Relaxed structures from a DFT study of a vacancy of O next to a vacancy of O in HfZrO4 (Pc)

They can include metastable forms and reference structures, such as a clean host or a free molecule. Learned potentials proposed many of the starting structures, and made any amorphous part.

A periodic cell (Hf24O94Zr24, charge -4), relaxed in HSE06:
142
Lattice="-5.2731 -10.1022 5.0861 -5.25 5.0511 -10.1482 5.2808 -5.0511 -10.1641" pbc="T T T"
Zr -0.149 -1.145 -17.799
O -1.443 -4.9 -16.453
O -1.384 0.144 -16.485
O -0.706 -2.212 -15.964
Hf 0.185 -3.877 -15.204
Hf -2.46 -1.176 -15.233
Hf -2.559 -6.314 -15.13
Hf -5.119 -8.548 -14.852
O -3.751 -5.092 -13.955
O -1.179 0.193 -13.982
O -1.138 -4.883 -13.926
O -3.8 -0.174 -13.928
O -1.903 -7.217 -13.365
O 0.726 -2.855 -13.412
O -4.547 -2.832 -13.411
O -1.917 -2.18 -13.436
Zr -2.796 -8.881 -12.656
Zr -5.443 -6.42 -12.718
Zr -0.106 -6.213 -12.674
Zr -2.756 -3.861 -12.652
Zr -0.144 -1.162 -12.711
Zr -2.781 1.218 -12.683
Zr 2.554 -3.809 -12.633
O 3.713 -5.069 -11.527
O -3.992 -10.361 -11.428
O -1.369 -9.914 -11.416
O -3.977 -5.247 -11.388
O 1.18 -5.2 -11.387
O -1.388 -4.853 -11.385
O -4.049 -0.182 -11.391
O -1.437 0.179 -11.426
O -3.318 -7.919 -10.859
O -0.704 -7.239 -10.866
O -3.348 -2.836 -10.865
O -0.711 -2.178 -10.879
O -5.958 -7.22 -10.758
O 1.916 -2.837 -10.836
O -5.947 -2.165 -10.829
O -3.324 2.162 -10.827
Hf -2.444 -11.279 -10.204
Hf -5.071 -8.943 -10.218
Hf 0.193 -8.928 -10.162
Hf -5.068 -3.907 -10.16
Hf -2.45 -1.161 -10.15
Hf -2.439 -6.212 -10.144
Hf 2.777 -6.228 -10.13
Hf 0.21 -3.853 -10.115
Hf -5.081 1.169 -10.127
O 4.059 -4.921 -8.966
O -3.811 -10.274 -8.931
O -1.191 -9.916 -8.888
O -3.808 -5.217 -8.867
O 1.453 -5.195 -8.863
O -6.44 -4.881 -8.863
O -1.178 -4.857 -8.859
O -3.81 -0.179 -8.852
O -1.19 0.19 -8.901
O -6.439 0.163 -8.846
O -1.928 -12.295 -8.481
O -4.543 -7.916 -8.366
O 0.724 -7.906 -8.37
O 0.83 -2.814 -8.35
O -1.883 -2.199 -8.366
O -4.548 2.217 -8.35
O 3.35 -7.266 -8.339
O -7.203 -7.211 -8.315
O -1.917 -7.224 -8.328
O -4.545 -2.866 -8.313
O -7.189 -2.204 -8.326
Zr -0.173 -11.314 -7.654
Zr -0.127 -1.182 -7.653
Zr -2.793 -8.93 -7.609
Zr 2.491 -8.942 -7.584
Zr -5.421 -6.254 -7.615
Zr -0.105 -6.215 -7.601
Zr -8.093 -3.922 -7.603
Zr -2.782 -3.864 -7.593
Zr 2.709 -3.662 -7.613
Zr -5.453 -1.213 -7.553
Zr -2.79 1.201 -7.605
O -4.121 -10.194 -6.434
O -9.22 -5.355 -6.4
O -1.414 0.172 -6.36
O 1.17 -10.315 -6.346
O -1.41 -9.978 -6.311
O 1.208 -5.277 -6.283
O -4.036 -5.234 -6.333
O -1.407 -4.87 -6.323
O -6.655 -4.844 -6.328
O -4.067 -0.185 -6.309
O -0.881 -12.538 -6.156
O -3.35 -7.894 -5.812
O 1.904 -7.917 -5.815
O -0.717 -7.273 -5.801
O -5.997 -7.235 -5.805
O -8.675 -2.889 -5.842
O -3.349 -2.839 -5.806
O -6.016 -2.211 -5.754
O -0.691 -2.2 -5.84
O -3.351 2.171 -5.809
O 1.952 -2.908 -5.728
Hf -5.085 -8.93 -5.098
Hf -7.752 -6.181 -5.085
Hf -2.427 -6.25 -5.063
Hf -5.085 -3.88 -5.073
Hf 0.205 -3.875 -5.067
Hf -2.433 -1.164 -5.06
Hf -2.252 -11.383 -4.952
Hf 0.182 -8.957 -5.049
O -3.837 -10.294 -3.895
O -1.209 -9.899 -3.78
O -3.811 -5.224 -3.811
O -9.105 -5.095 -3.819
O -6.448 -4.882 -3.814
O -1.18 -4.896 -3.799
O -3.777 -0.159 -3.771
O -1.158 0.178 -3.831
O -4.555 -7.928 -3.295
O -1.928 -7.252 -3.266
O -7.22 -7.21 -3.255
O -4.562 -2.863 -3.272
O -1.917 -2.231 -3.331
O 0.686 -2.881 -3.239
Zr -2.759 -9.011 -2.567
Zr -5.41 -6.249 -2.551
Zr -0.159 -6.245 -2.511
Zr -2.779 -3.87 -2.533
Zr -0.159 -1.166 -2.486
O -4.055 -10.271 -1.302
O -4.055 -5.243 -1.265
O -1.367 -9.802 -1.204
O -1.443 -4.88 -1.242
O -3.351 -7.904 -0.764
O -5.993 -7.263 -0.781
O -3.379 -2.852 -0.76
O -0.737 -2.25 -0.716
Hf -2.426 -11.261 -0.074
Hf -5.08 -8.927 -0.023
Hf -2.46 -6.269 0.018
O -3.835 -10.27 1.206
O -3.821 -5.213 1.261
O -4.533 -7.889 1.712

A periodic cell (Hf24O94Zr24, charge -3, net moment 1 μB), relaxed in HSE06:
142
Lattice="-5.2731 -10.1022 5.0861 -5.25 5.0511 -10.1482 5.2808 -5.0511 -10.1641" pbc="T T T"
Zr 0.058 -1.231 -17.571
O -1.371 -4.862 -16.505
O -1.373 0.189 -16.474
O -0.672 -2.137 -15.808
Hf -2.415 -6.22 -15.215
Hf 0.276 -3.843 -15.19
Hf -2.444 -1.16 -15.224
O -3.809 -5.209 -13.956
O -3.832 -0.179 -13.974
O -1.21 0.194 -13.96
O -1.208 -4.86 -13.948
O -4.532 -7.885 -13.442
O -1.929 -7.227 -13.41
O -4.55 -2.865 -13.407
O 0.687 -2.883 -13.361
O -1.956 -2.154 -13.394
Zr 2.479 -3.885 -12.77
Zr -5.393 -6.228 -12.698
Zr -0.161 -6.241 -12.69
Zr -2.765 -3.86 -12.67
Zr -0.181 -1.18 -12.686
Zr -2.777 1.186 -12.709
Zr -2.791 -8.96 -12.624
O -1.428 -9.962 -11.379
O -4.029 -5.241 -11.403
O 1.229 -5.24 -11.41
O -1.406 -4.887 -11.406
O 3.864 -4.881 -11.431
O -4.027 -0.163 -11.443
O -1.418 0.191 -11.429
O -3.351 2.226 -10.961
O -0.721 -7.269 -10.865
O -5.969 -7.219 -10.891
O 1.938 -2.858 -10.882
O -5.986 -2.204 -10.874
O -0.72 -2.221 -10.907
O -3.346 -7.94 -10.838
O -3.344 -2.859 -10.848
Hf -5.106 -8.927 -10.192
Hf 0.209 -3.874 -10.171
Hf -2.499 -11.376 -10.121
Hf 0.177 -8.946 -10.145
Hf -2.439 -6.239 -10.14
Hf 2.871 -6.236 -10.119
Hf -5.068 -3.863 -10.132
Hf -2.447 -1.145 -10.1
Hf -5.012 1.166 -10.097
O -3.863 -10.287 -8.954
O -1.062 0.033 -8.973
O -1.185 -9.922 -8.864
O 1.455 -5.251 -8.885
O -3.81 -5.237 -8.879
O -6.455 -4.875 -8.888
O -1.173 -4.892 -8.893
O 4.08 -4.847 -8.89
O -3.925 -0.31 -8.932
O -6.479 0.198 -8.888
O -7.181 -7.229 -8.368
O 0.736 -2.886 -8.367
O -4.458 2.198 -8.425
O -1.91 -12.249 -8.26
O -4.538 -7.918 -8.335
O 0.715 -7.926 -8.34
O -1.914 -7.242 -8.336
O 3.385 -7.241 -8.313
O -4.58 -2.913 -8.292
O -7.177 -2.18 -8.345
O -1.92 -2.222 -8.342
Zr -0.143 -11.283 -7.593
Zr -2.798 -8.936 -7.637
Zr 2.511 -8.907 -7.624
Zr -5.411 -6.241 -7.616
Zr -0.139 -6.24 -7.619
Zr -2.791 -3.865 -7.592
Zr 2.521 -3.892 -7.638
Zr -8.051 -3.849 -7.596
Zr -0.144 -1.197 -7.629
Zr -5.372 -1.131 -7.614
Zr -2.819 1.598 -7.13
O -4.053 -10.284 -6.36
O 1.234 -5.23 -6.356
O 1.233 -10.271 -6.331
O -1.41 -9.911 -6.33
O -9.319 -5.217 -6.315
O -4.043 -5.239 -6.325
O -6.674 -4.859 -6.335
O -1.41 -4.884 -6.344
O -3.99 -0.154 -6.313
O -1.344 0.144 -6.345
O -5.966 -7.252 -5.86
O -0.688 -12.287 -5.771
O -3.325 -7.916 -5.81
O 1.938 -7.902 -5.797
O -0.692 -7.234 -5.793
O -3.344 -2.854 -5.783
O 1.931 -2.865 -5.814
O -8.607 -2.838 -5.817
O -5.962 -2.176 -5.765
O -0.729 -2.219 -5.816
Hf -2.442 -11.293 -5.083
Hf -5.095 -8.926 -5.064
Hf 0.195 -8.919 -5.073
Hf -7.707 -6.245 -5.066
Hf -2.454 -6.236 -5.075
Hf -5.081 -3.862 -5.06
Hf 0.178 -3.87 -5.093
Hf -2.453 -1.125 -5.092
Hf 0.175 -13.989 -5.043
O -3.768 -10.267 -3.817
O -1.172 -9.918 -3.81
O -3.82 -5.24 -3.8
O -6.449 -4.863 -3.8
O -1.193 -4.871 -3.817
O -3.893 -0.289 -3.761
O -1.18 0.143 -3.798
O -9.064 -5.229 -3.75
O -7.073 -7.277 -3.439
O -1.924 -12.272 -3.262
O -4.524 -7.918 -3.286
O -1.915 -7.235 -3.279
O 0.704 -2.862 -3.313
O -1.933 -2.196 -3.265
O -4.582 -2.91 -3.225
Zr -5.463 -6.247 -2.562
Zr -2.773 -8.916 -2.545
Zr -0.158 -6.22 -2.531
Zr -2.796 -3.857 -2.515
Zr -0.16 -1.208 -2.505
O -4.019 -10.306 -1.268
O -1.409 -9.9 -1.262
O -1.441 -4.903 -1.272
O -4.087 -5.259 -1.241
O -6.151 -7.396 -0.85
O -3.4 -7.899 -0.737
O -3.353 -2.872 -0.69
O -0.73 -2.228 -0.738
Hf -2.451 -11.278 -0.007
Hf -5.093 -8.979 -0.014
Hf -2.47 -6.23 0.008
O -3.832 -10.277 1.269
O -3.838 -5.234 1.279
O -4.581 -7.908 1.77

A periodic cell (Hf24O94Zr24, charge -2), relaxed in HSE06:
142
Lattice="-5.2731 -10.1022 5.0861 -5.25 5.0511 -10.1482 5.2808 -5.0511 -10.1641" pbc="T T T"
Zr 0.05 -1.171 -17.621
O -1.39 -4.862 -16.481
O -1.374 0.178 -16.472
O -0.61 -2.151 -15.846
Hf -2.43 -6.236 -15.211
Hf -2.431 -1.163 -15.221
Hf 0.202 -3.871 -15.141
O -3.798 -5.202 -13.951
O -3.817 -0.182 -13.966
O -1.208 0.191 -13.954
O -1.194 -4.874 -13.931
O -4.524 -7.879 -13.466
O -1.923 -7.239 -13.414
O -4.546 -2.861 -13.406
O -1.934 -2.177 -13.42
O 0.675 -2.898 -13.337
Zr 2.477 -3.883 -12.755
Zr -0.155 -6.261 -12.676
Zr -5.393 -6.232 -12.7
Zr -2.772 -3.856 -12.656
Zr -0.179 -1.18 -12.677
Zr -2.776 1.19 -12.696
Zr -2.796 -8.966 -12.62
O -1.42 -9.964 -11.384
O -4.035 -5.241 -11.4
O 1.229 -5.245 -11.409
O -1.409 -4.891 -11.401
O 3.866 -4.884 -11.43
O -4.036 -0.163 -11.419
O -1.42 0.188 -11.423
O -0.722 -7.272 -10.865
O -5.974 -7.225 -10.896
O 1.937 -2.859 -10.881
O -3.349 -2.85 -10.855
O -5.997 -2.207 -10.878
O -0.724 -2.219 -10.902
O -3.353 2.222 -10.921
O -3.345 -7.945 -10.843
Hf -5.108 -8.926 -10.193
Hf 0.207 -3.877 -10.171
Hf -2.502 -11.367 -10.13
Hf 0.18 -8.946 -10.142
Hf -2.441 -6.241 -10.137
Hf 2.866 -6.241 -10.119
Hf -5.073 -3.862 -10.136
Hf -2.444 -1.143 -10.093
Hf -5.017 1.166 -10.08
O -3.867 -10.3 -8.963
O -1.057 0.043 -8.961
O -1.192 -9.936 -8.878
O -3.811 -5.231 -8.88
O 1.46 -5.247 -8.884
O -6.457 -4.875 -8.893
O -1.173 -4.892 -8.889
O 4.098 -4.853 -8.884
O -3.868 -0.255 -8.886
O -6.464 0.183 -8.874
O -7.185 -7.227 -8.364
O 0.737 -2.888 -8.367
O -1.915 -12.261 -8.281
O -4.536 -7.918 -8.345
O 0.713 -7.926 -8.339
O -1.912 -7.244 -8.337
O 3.379 -7.241 -8.322
O -4.573 -2.889 -8.312
O -7.175 -2.18 -8.345
O -1.912 -2.223 -8.341
O -4.499 2.146 -8.303
Zr -0.146 -11.282 -7.594
Zr -2.799 -8.935 -7.64
Zr 2.51 -8.903 -7.618
Zr -5.404 -6.24 -7.624
Zr -0.136 -6.238 -7.614
Zr -2.787 -3.867 -7.6
Zr 2.518 -3.888 -7.634
Zr -8.053 -3.85 -7.614
Zr -0.137 -1.207 -7.629
Zr -5.368 -1.13 -7.6
Zr -2.768 1.557 -7.239
O -4.054 -10.279 -6.361
O -1.373 0.134 -6.359
O 1.224 -10.272 -6.329
O -1.413 -9.911 -6.337
O -9.309 -5.221 -6.327
O -4.041 -5.227 -6.328
O 1.237 -5.232 -6.349
O -1.41 -4.874 -6.339
O -6.666 -4.845 -6.345
O -4.031 -0.057 -6.315
O -5.965 -7.248 -5.874
O -0.694 -12.293 -5.788
O -3.326 -7.911 -5.817
O 1.95 -7.899 -5.798
O -0.689 -7.231 -5.793
O 1.927 -2.862 -5.818
O -8.609 -2.841 -5.832
O -3.361 -2.821 -5.807
O -5.958 -2.166 -5.767
O -0.725 -2.214 -5.802
Hf 0.177 -13.986 -5.058
Hf -2.442 -11.29 -5.084
Hf -5.092 -8.92 -5.065
Hf 0.197 -8.916 -5.07
Hf -7.694 -6.228 -5.095
Hf -2.449 -6.237 -5.075
Hf -5.082 -3.86 -5.066
Hf 0.182 -3.873 -5.085
Hf -2.452 -1.139 -5.085
O -3.765 -10.263 -3.818
O -1.166 -9.921 -3.814
O -9.062 -5.246 -3.765
O -3.817 -5.235 -3.804
O -6.448 -4.883 -3.81
O -1.189 -4.871 -3.807
O -3.883 -0.281 -3.769
O -1.189 0.148 -3.807
O -7.062 -7.311 -3.471
O -1.921 -12.278 -3.268
O -4.523 -7.908 -3.292
O -1.913 -7.234 -3.28
O 0.706 -2.866 -3.298
O -1.933 -2.196 -3.267
O -4.575 -2.912 -3.233
Zr -5.45 -6.236 -2.569
Zr -2.773 -8.913 -2.546
Zr -0.156 -6.221 -2.525
Zr -2.79 -3.863 -2.513
Zr -0.161 -1.206 -2.509
O -4.032 -10.298 -1.269
O -1.418 -9.902 -1.265
O -1.437 -4.893 -1.255
O -4.09 -5.263 -1.245
O -6.226 -7.433 -0.902
O -3.424 -7.888 -0.743
O -3.354 -2.872 -0.697
O -0.716 -2.223 -0.719
Hf -2.454 -11.278 -0.009
Hf -5.1 -8.978 -0.017
Hf -2.469 -6.233 0.014
O -3.842 -10.276 1.26
O -3.835 -5.228 1.279
O -4.584 -7.902 1.752

A periodic cell (Hf24O94Zr24), relaxed in HSE06:
142
Lattice="-5.2731 -10.1022 5.0861 -5.25 5.0511 -10.1482 5.2808 -5.0511 -10.1641" pbc="T T T"
Zr -0.127 -1.195 -17.757
O -1.385 -4.864 -16.505
O -1.394 0.181 -16.488
O -0.701 -2.182 -15.933
Hf -2.429 -6.23 -15.232
Hf 0.202 -3.873 -15.234
Hf -2.453 -1.169 -15.219
O -3.809 -5.23 -13.96
O -1.182 -4.862 -13.96
O -1.204 0.181 -13.965
O -4.517 -2.85 -13.467
O -4.543 -7.919 -13.418
O -1.913 -7.228 -13.425
O 0.716 -2.871 -13.425
O -1.941 -2.153 -13.399
Zr -2.768 -8.913 -12.681
Zr -5.398 -6.231 -12.68
Zr -0.147 -6.225 -12.679
Zr -2.772 -3.865 -12.679
Zr 2.493 -3.869 -12.682
Zr -0.142 -1.185 -12.689
Zr -2.753 1.172 -12.723
O -4.002 -0.182 -11.488
O -4.035 -10.278 -11.409
O -1.407 -9.92 -11.41
O -4.034 -5.227 -11.412
O 1.23 -5.237 -11.397
O -1.402 -4.865 -11.395
O 3.865 -4.881 -11.422
O -1.38 0.179 -11.414
O -3.346 -7.901 -10.873
O -5.976 -7.246 -10.879
O -0.715 -7.247 -10.879
O -3.343 -2.855 -10.878
O 1.927 -2.865 -10.871
O -0.7 -2.203 -10.878
O -3.343 2.198 -10.862
O -5.977 -2.188 -10.825
Hf -2.431 -1.178 -10.164
Hf -5.055 1.172 -10.187
Hf -2.45 -11.28 -10.147
Hf -5.078 -8.923 -10.143
Hf 0.18 -8.928 -10.145
Hf -2.443 -6.228 -10.134
Hf 2.826 -6.221 -10.134
Hf -5.074 -3.864 -10.136
Hf 0.191 -3.875 -10.127
O -3.83 -10.28 -8.88
O -1.193 -9.928 -8.881
O -3.814 -5.224 -8.874
O -6.454 -4.861 -8.876
O 4.092 -4.88 -8.888
O -3.824 -0.182 -8.917
O -6.454 0.185 -8.914
O -1.188 0.179 -8.884
O 1.456 -5.226 -8.846
O -1.179 -4.878 -8.842
O -1.919 -2.184 -8.351
O -4.559 2.176 -8.353
O -1.924 -12.292 -8.348
O -4.554 -7.92 -8.339
O 0.71 -7.917 -8.347
O -7.184 -7.212 -8.344
O -1.916 -7.232 -8.339
O 3.348 -7.23 -8.339
O -4.547 -2.872 -8.327
O 0.718 -2.867 -8.334
O -7.197 -2.168 -8.327
Zr -0.147 -11.295 -7.612
Zr -2.78 -8.918 -7.597
Zr 2.488 -8.923 -7.625
Zr -0.141 -6.254 -7.579
Zr -5.413 -6.231 -7.598
Zr -8.044 -3.866 -7.596
Zr -2.779 -3.862 -7.587
Zr 2.496 -3.851 -7.59
Zr -5.418 -1.181 -7.62
Zr -0.151 -1.183 -7.602
Zr -2.787 1.182 -7.622
O -4.035 -10.297 -6.333
O 1.233 -10.296 -6.346
O -1.404 -9.937 -6.34
O 1.23 -5.258 -6.251
O -9.307 -5.237 -6.325
O -4.038 -5.232 -6.329
O -6.672 -4.866 -6.325
O -4.039 -0.179 -6.349
O -1.409 0.198 -6.338
O -1.399 -4.842 -6.242
O -0.716 -12.306 -5.803
O -3.341 -7.926 -5.791
O 1.919 -7.913 -5.821
O -0.733 -7.282 -5.834
O -5.974 -7.243 -5.793
O -8.611 -2.86 -5.786
O 1.913 -2.855 -5.795
O -3.353 -2.843 -5.804
O -5.979 -2.19 -5.798
O -0.713 -2.175 -5.801
O -3.357 2.2 -5.81
Hf 0.188 -13.981 -5.071
Hf -2.449 -11.28 -5.07
Hf -5.081 -8.929 -5.071
Hf 0.196 -8.936 -5.087
Hf -7.709 -6.236 -5.061
Hf -2.432 -6.24 -5.051
Hf -5.073 -3.866 -5.065
Hf 0.182 -3.885 -5.053
Hf -2.443 -1.172 -5.078
O -3.824 -10.275 -3.802
O -1.191 -9.917 -3.808
O -9.077 -5.225 -3.792
O -3.758 -5.186 -3.806
O -6.43 -4.881 -3.793
O -3.823 -0.176 -3.799
O -1.193 0.166 -3.802
O -1.925 -12.285 -3.264
O -4.55 -7.905 -3.274
O -7.19 -7.233 -3.252
O -1.923 -7.204 -3.252
O -4.571 -2.848 -3.26
O -1.901 -2.22 -3.307
O 0.69 -2.926 -3.249
Zr -0.141 -6.239 -2.567
Zr -2.787 -8.914 -2.528
Zr -5.417 -6.241 -2.512
Zr -2.808 -3.835 -2.502
Zr -0.148 -1.197 -2.531
O -4.045 -10.274 -1.258
O -1.413 -9.913 -1.261
O -4.056 -5.226 -1.252
O -1.403 -4.873 -1.336
O -3.365 -7.901 -0.725
O -5.991 -7.241 -0.711
O -3.36 -2.853 -0.689
O -0.739 -2.203 -0.733
Hf -2.451 -11.272 0.008
Hf -5.094 -8.927 0.015
Hf -2.447 -6.225 -0.011
O -3.839 -10.292 1.275
O -3.84 -5.231 1.271
O -4.571 -7.931 1.817

A periodic cell (Hf24O94Zr24, charge +2), relaxed in HSE06:
142
Lattice="-5.2731 -10.1022 5.0861 -5.25 5.0511 -10.1482 5.2808 -5.0511 -10.1641" pbc="T T T"
Zr -0.131 -1.172 -17.772
O -1.41 -4.869 -16.485
O -1.417 0.189 -16.478
O -0.707 -2.184 -15.971
Hf -2.434 -6.242 -15.225
Hf 0.147 -3.842 -15.201
Hf -2.421 -1.204 -15.221
O -3.815 -5.253 -13.965
O -1.191 -4.884 -13.937
O -3.82 -0.211 -13.908
O -1.189 0.17 -13.944
O -4.544 -7.92 -13.42
O -1.885 -7.263 -13.431
O -4.535 -2.907 -13.433
O 0.721 -2.845 -13.416
O -1.904 -2.206 -13.427
Zr -2.771 -8.912 -12.663
Zr -5.421 -6.243 -12.682
Zr -2.785 -3.885 -12.679
Zr -0.143 -1.18 -12.667
Zr -0.163 -6.236 -12.648
Zr 2.489 -3.818 -12.637
Zr -2.731 1.203 -12.622
O -4.045 -10.293 -11.402
O -1.407 -9.954 -11.406
O -4.057 -5.247 -11.408
O 1.213 -5.229 -11.372
O -1.42 -4.874 -11.37
O 3.857 -4.903 -11.42
O -4.017 -0.178 -11.363
O -1.39 0.172 -11.385
O -3.373 -7.901 -10.877
O -6.073 -7.301 -10.901
O -0.738 -7.278 -10.896
O -3.353 -2.851 -10.881
O 1.909 -2.846 -10.869
O -0.71 -2.186 -10.851
O -6.01 -2.227 -10.846
O -3.334 2.213 -10.848
Hf 0.193 -8.936 -10.157
Hf -2.461 -11.283 -10.139
Hf -5.091 -8.934 -10.132
Hf -2.455 -6.243 -10.122
Hf 2.809 -6.216 -10.127
Hf -5.083 -3.885 -10.143
Hf 0.169 -3.872 -10.121
Hf -2.455 -1.188 -10.126
Hf -5.065 1.18 -10.141
O -3.821 -10.276 -8.881
O -1.177 -9.934 -8.892
O -3.829 -5.231 -8.881
O -6.474 -4.876 -8.883
O 4.089 -4.88 -8.89
O -6.441 0.168 -8.895
O -1.176 0.242 -8.884
O 1.46 -5.198 -8.837
O -1.181 -4.882 -8.816
O -3.799 -0.176 -8.833
O -1.911 -12.285 -8.351
O 0.736 -7.89 -8.383
O 3.373 -7.254 -8.377
O -7.184 -7.241 -8.362
O -4.529 -2.863 -8.363
O 0.706 -2.841 -8.351
O -4.55 -7.91 -8.347
O -1.902 -7.229 -8.33
O -7.191 -2.179 -8.323
O -1.852 -2.18 -8.314
O -4.526 2.189 -8.34
Zr -0.072 -1.082 -7.772
Zr -0.136 -11.286 -7.612
Zr -2.774 -8.915 -7.609
Zr 2.497 -8.93 -7.619
Zr -0.114 -6.254 -7.583
Zr -5.408 -6.218 -7.609
Zr -8.041 -3.866 -7.593
Zr -2.782 -3.856 -7.616
Zr 2.45 -3.836 -7.564
Zr -5.414 -1.192 -7.599
Zr -2.787 1.195 -7.574
O -4.028 -10.275 -6.337
O 1.226 -10.292 -6.347
O -1.392 -9.92 -6.345
O 1.243 -5.251 -6.272
O -9.31 -5.243 -6.326
O -4.013 -5.215 -6.335
O -6.661 -4.857 -6.327
O -1.4 -0.157 -6.311
O -4.103 -0.141 -6.293
O -1.363 -4.701 -6.16
O -3.316 -2.786 -5.892
O -0.731 -12.316 -5.818
O -3.327 -7.899 -5.805
O 1.915 -7.912 -5.826
O -5.988 -7.242 -5.831
O -0.707 -7.232 -5.817
O -8.618 -2.862 -5.798
O 1.625 -2.762 -5.805
O -5.967 -2.199 -5.798
O -3.346 2.164 -5.775
Hf 0.186 -13.977 -5.064
Hf -2.431 -11.272 -5.082
Hf -5.061 -8.881 -5.103
Hf 0.194 -8.937 -5.079
Hf -5.044 -3.861 -5.068
Hf -7.697 -6.213 -5.048
Hf -2.411 -6.225 -5.041
Hf -2.65 -1.12 -4.983
Hf 0.199 -4.057 -4.865
O -3.822 -10.252 -3.825
O -1.199 -9.925 -3.81
O -9.067 -5.214 -3.79
O -3.708 -5.142 -3.809
O -6.384 -4.882 -3.795
O -1.249 0.136 -3.786
O -1.677 -2.435 -3.683
O -3.862 -0.132 -3.733
O -1.95 -12.285 -3.269
O -4.527 -7.883 -3.306
O -7.191 -7.235 -3.259
O -1.916 -7.203 -3.252
O -4.442 -2.751 -3.346
O 0.748 -2.912 -3.2
Zr -2.772 -8.887 -2.514
Zr -5.418 -6.258 -2.506
Zr -0.124 -6.281 -2.503
Zr -2.742 -3.841 -2.52
Zr -0.137 -1.188 -2.525
O -4.086 -10.265 -1.281
O -1.441 -9.938 -1.258
O -4.051 -5.229 -1.265
O -1.409 -4.896 -1.308
O -6.045 -7.351 -0.777
O -3.369 -2.827 -0.767
O -0.779 -2.248 -0.819
O -3.39 -7.908 -0.72
Hf -2.481 -11.289 0.006
Hf -5.105 -8.951 0.041
Hf -2.455 -6.236 -0.001
O -3.863 -10.308 1.273
O -3.832 -5.224 1.269
O -4.575 -7.937 1.8

A periodic cell (Hf24O94Zr24, charge +3, net moment 1 μB), relaxed in HSE06:
142
Lattice="-5.2731 -10.1022 5.0861 -5.25 5.0511 -10.1482 5.2808 -5.0511 -10.1641" pbc="T T T"
Zr -0.133 -1.251 -17.735
O -1.376 -4.855 -16.46
O -1.391 0.168 -16.484
O -0.7 -2.201 -15.935
Hf 0.207 -3.882 -15.202
Hf -2.444 -1.182 -15.219
Hf -2.472 -6.144 -15.098
O -3.68 -7.785 -14.338
O -3.812 -0.164 -13.958
O -1.174 0.177 -13.969
O -1.179 -5.015 -13.94
O -3.812 -5.167 -13.833
O 0.724 -2.874 -13.412
O -4.549 -2.824 -13.424
O -1.894 -2.195 -13.439
Zr -2.768 -8.997 -12.73
Zr 2.514 -3.843 -12.677
Zr -0.124 -1.174 -12.687
Zr -2.778 1.197 -12.693
Zr -0.052 -6.223 -12.597
Zr -5.407 -6.107 -12.59
Zr -2.773 -3.789 -12.598
O -4.011 -10.237 -11.433
O -1.4 -9.92 -11.437
O 1.229 -5.197 -11.371
O -1.406 -4.861 -11.395
O 3.83 -4.905 -11.402
O -4.031 -0.144 -11.403
O -1.391 0.211 -11.414
O -4.052 -5.145 -11.335
O -3.473 -7.756 -11.218
O -6.006 -7.269 -10.93
O -0.766 -7.277 -10.908
O -3.351 -2.794 -10.851
O 1.958 -2.836 -10.879
O -5.986 -2.176 -10.886
O -0.709 -2.184 -10.897
O -3.393 2.284 -10.938
Hf -2.433 -11.285 -10.158
Hf -5.095 -8.936 -10.158
Hf -2.464 -6.215 -10.165
Hf 0.182 -8.928 -10.146
Hf 2.798 -6.258 -10.136
Hf -5.062 -3.795 -10.089
Hf 0.194 -3.833 -10.121
Hf -2.421 -1.13 -10.129
Hf -5.083 1.176 -10.136
O -3.81 -10.265 -8.907
O -1.189 -9.93 -8.901
O -3.798 -5.199 -8.854
O 1.457 -5.226 -8.867
O -6.442 -4.896 -8.917
O -1.171 -4.872 -8.881
O 4.075 -4.914 -8.857
O -3.815 -0.176 -8.863
O -6.452 0.155 -8.864
O -1.167 0.188 -8.872
O -1.887 -12.298 -8.388
O -4.5 -7.886 -8.446
O 0.728 -7.921 -8.36
O -1.912 -7.259 -8.41
O 3.354 -7.273 -8.354
O -7.156 -7.245 -8.37
O 0.806 -2.821 -8.366
O -7.172 -2.209 -8.36
O -1.888 -2.192 -8.363
O -4.564 -2.851 -8.292
O -4.546 2.155 -8.341
Zr -7.955 -3.965 -7.766
Zr -0.134 -11.298 -7.645
Zr -2.759 -8.926 -7.61
Zr 2.493 -8.935 -7.595
Zr -5.378 -6.261 -7.601
Zr -0.153 -6.243 -7.618
Zr -2.769 -3.852 -7.587
Zr 2.496 -3.886 -7.61
Zr -5.447 -1.163 -7.568
Zr -0.145 -1.181 -7.597
Zr -2.777 1.186 -7.592
O -6.696 -4.89 -6.37
O 1.274 -10.401 -6.269
O -4.019 -10.279 -6.347
O -1.372 -9.944 -6.337
O -4.052 -5.225 -6.325
O 1.226 -5.246 -6.341
O -9.283 -4.962 -6.325
O -1.42 -4.88 -6.332
O -4.059 -0.199 -6.3
O -1.414 0.185 -6.315
O -0.65 -12.355 -5.897
O 1.902 -2.86 -5.85
O -3.367 -7.889 -5.845
O 1.911 -7.94 -5.802
O -0.735 -7.266 -5.819
O -5.989 -7.245 -5.797
O -3.427 -2.816 -5.79
O -6.289 -2.303 -5.773
O -0.748 -2.219 -5.825
O -3.374 2.206 -5.812
Hf -2.39 -11.285 -5.068
Hf -5.068 -8.93 -5.075
Hf 0.189 -8.901 -5.057
Hf -7.721 -6.225 -5.064
Hf -2.465 -6.227 -5.071
Hf -5.108 -3.87 -5.086
Hf 0.169 -3.885 -5.079
Hf -2.446 -1.173 -5.051
Hf 0.049 -14.035 -5.038
O -3.775 -10.292 -3.809
O -1.179 -9.923 -3.792
O -9.183 -5.268 -3.769
O -3.865 -5.216 -3.807
O -1.213 -4.863 -3.808
O -6.508 -4.833 -3.818
O -3.796 -0.157 -3.771
O -1.16 0.168 -3.779
O -1.609 -12.427 -3.375
O -4.554 -7.917 -3.274
O -7.199 -7.216 -3.273
O -1.935 -7.221 -3.275
O -4.64 -2.849 -3.29
O 0.706 -2.85 -3.303
O -1.926 -2.181 -3.252
Zr -2.802 -8.89 -2.531
Zr -5.42 -6.237 -2.533
Zr -0.162 -6.206 -2.529
Zr -2.806 -3.873 -2.539
Zr -0.157 -1.199 -2.507
O -4.055 -10.278 -1.254
O -1.406 -9.947 -1.29
O -1.433 -4.837 -1.251
O -4.052 -5.234 -1.249
O -3.407 -2.82 -0.775
O -3.346 -7.924 -0.705
O -5.98 -7.249 -0.732
O -0.718 -2.173 -0.705
Hf -2.468 -11.327 -0.017
Hf -5.096 -8.925 0.02
Hf -2.466 -6.222 0.003
O -3.82 -10.325 1.257
O -3.834 -5.227 1.293
O -4.488 -7.929 1.846
